Simulation summary

AgAlSe2 [No. 84]
functional: B3PW91
calculated Eg^dir: 4.097 eV
experimental value: AgAlSe2 (chalcopyrite, I-42d): band gap = 2.55 eV

Cl6HgNa2Pb [No. 146], ε_[1-100] = -1.5%, uniaxial
functional: DFT (PBEsol)
calculated Eg^dir: 2.635 eV

Se8Sn3Te [No. 166], under +1.5% shear between [11-20] and [0001]
functional: HISS
remark: doubtful
calculated Eg^dir: 1.380 eV

AlGa3P4 [P3m1], +5.4% shear strain between [0001] and [1-100]
functional: r2SCAN0
calculated Eg^dir: 3.120 eV

Cd2MgS2Se [No. 44], 1 GPa
functional: r2SCAN-L
calculated Eg^dir: 1.737 eV

Se2Te [No. 166]
functional: r2SCAN+D3(BJ)
calculated Eg^dir: 0.237 eV

S5SeSn2Zr [No. 156], biaxially strained by -0.8% in the (0001) plane
functional: sX-LDA
calculated Eg^dir: 1.574 eV
E(ε) − E(0): 1.628 meV atom⁻¹
average in-plane stress (tensile positive): -1.362 GPa

Ag2BrCs3 [No. 123], in the Cs3Ag2I lattice
functional: SCAN0
calculated Eg^dir: 2.238 eV

CsH6IrPb [No. 156]
functional: DD-r2SCANH
calculated Eg^dir: 3.852 eV

MgN4Th2Zn [No. 25]
functional: rev-vdW-DF2
calculated Eg^dir: 0.596 eV

Cd3Se4Zn [No. 160]
functional: hybrid DFT (HSE06)
calculated Eg^dir: 1.552 eV

CdTe, biaxially strained by +2% in the (110) plane
functional: DFT (LDA)
calculated Eg^dir: 0.469 eV
experimental value: unstrained CdTe (F-43m): band gap = 1.45 eV (bulk)

LiMgNaTe2 [No. 156]
functional: SCAN
calculated Eg^dir: 2.539 eV

BaCu2S2 [No. 141], biaxially strained by -1% in the (001) plane
functional: hybrid DFT (HSE06)
calculated Eg^dir: 2.704 eV
experimental value: unstrained BaCu2S2 (α, Pnma): band gap = 2.3 eV

AlSb, biaxially strained by -1.2% in the (001) plane
functional: hybrid DFT (HSE06)
calculated Eg^dir: 2.334 eV
E(ε) − E(0): 2.490 meV atom⁻¹
average in-plane stress (tensile positive): -1.125 GPa
experimental value: unstrained AlSb (F-43m): smallest direct gap = 2.22 eV (300 K, optical)

SnZrCl6 [R-3], on the lattice of SnZrBr6
functional: HSEsol
calculated Eg^dir: 3.359 eV